First-principles data

According to r2SCAN with the gap of HSE06, with independent particles, Ba3MgTiWO9 (space group P63mc) has a maximum principal index of refraction at λ = 450 nm of 2.15.

At the r2SCAN with the gap of HSE06, with independent particles level, bismuth orthoniobate (space group No. 13) shows a maximum principal index of refraction at λ = 450 nm of 2.86.